Calculated properties

Task: estimate the r²SCAN result for NiPd3Zn4 in I4/mmm (remark: elastically unstable).
Answer: single-crystal elastic constant C11 266 GPa, single-crystal elastic constant C12 76.9 GPa, single-crystal elastic constant C13 137 GPa, single-crystal elastic constant C33 225 GPa, single-crystal elastic constant C44 80.0 GPa and single-crystal elastic constant C66 -15.8 GPa

Q: What does r2SCAN + SOC give for luzonite-type In0.75Ga0.25As in No. 215?
A: The valence-band split-off energy is 0.34 eV, the spin-splitting energy ΔE (VB) is 0.00 meV and the spin splitting of the conduction band is 0.00 meV.

Q: What does r²SCAN give for Ca3Cu2Zn2Si4 in Immm?
A: The CIE 1976 lightness is 68, the a* coordinate in CIELAB color space is 7, the yellowness (b*) is -6 and the C* (CIELAB color) is 9.

Task: estimate the r²SCAN result for Ba4AgSn in C2/c.
Answer: total spin mag. moment incl. SO coupling 0.28 μB per formula unit

Q: What does r2SCAN+rVV10 give for AgMg2AlSe4 in No. 121?
A: The electron effective mass in the ab plane is 0.20 m₀ and the electron effective mass along c is 0.20 m₀.

Q: What does r²SCAN give for NbMoRhIr in No. 47?
A: The Nb 4d contribution to N(E_F) in states per eV per Nb atom is 0.67, the Mo 4d contribution to N(E_F) in states per eV per Mo atom is 1.07, the Rh 4d contribution to N(E_F) in states per eV per Rh atom is 0.42 and the Ir 5d contribution to N(E_F) in states per eV per Ir atom is 0.44.

Task: estimate the r²SCAN result for LiSr2RuN4 in No. 11.
Answer: mean Bader charge on lithium atoms 0.88 e, mean Bader charge on strontium atoms 1.51 e, mean Bader charge on ruthenium atoms 1.54 e and mean Bader charge on nitrogen atoms -1.36 e

Q: What does r2SCAN shifted to the HSE06 gap give for NaCdF3 in No. 161?
A: The direct optical absorption onset E_onset at 1 μm⁻¹ is 6.50 eV, the theoretical energy difference ΔE (absorption onset minus band gap) is 0.91 eV, the direct optical absorption onset E_onset at 10 μm⁻¹ is 6.94 eV, the linear absorption coefficient (direct transitions, 589 nm) is 0.00 per μm and the ideal solar conversion efficiency of a 0.5 micron thick PV cell without phonon-assisted absorption is 0.0 %.

Q: What does r2SCAN+rVV10 give for Rb2Ag2ZrSeS3 in No. 1?
A: The Rb 4p orbital occupancy per atom is 6.0, the occupied Rb 4p band center relative to the valence band maximum is -10.79 eV, the Ag 4d orbital occupancy per atom is 9.8, the occupied Ag 4d band center relative to the valence band maximum is -3.46 eV, the Zr 4d orbital occupancy per atom is 2.9 and the Se 4p orbital occupancy per atom is 4.8.

Q: What does r²SCAN give for Pt2ZnIn2 in No. 71?
A: The atomic volume is 18.3 Å³ per atom.

Q: What does r2SCAN + SOC give for Sr2ZnO2IBr in No. 107?
A: The E_g (r2SCAN+SOC) is 2.15 eV.

Q: What does r2SCAN+rVV10 give for Mn2AsTe2 in R-3m?
A: The D(E_F) with spin-orbit interaction is 0.38 per eV per atom.